DFT results

compound  functional  distance to the nearest C atom (at its lowest site) [Å]  height above the clean surface's outermost atom (at its lowest site) [Å]  Bader charge (at its lowest site) [e]  magnitude of its Hirshfeld spin moment (at its lowest site) [μB]
a single C adatom on bare TaC(100)  r²SCAN+rVV10  1.28  1.19  -0.73  0.00
a single Al adatom on graphene  r²SCAN+rVV10  2.53  2.08  0.84  0.00